Q: What does r²SCAN+rVV10 give for one Se atom on free-standing graphene with one divacancy (V2) (at the transition state for permeation) (remark: bonds of the sheet break open; within the noise)?
A: The partial-Hessian harmonic wavenumber of the guest, 3rd highest mode, imaginary reported as negative is -85 cm^-1.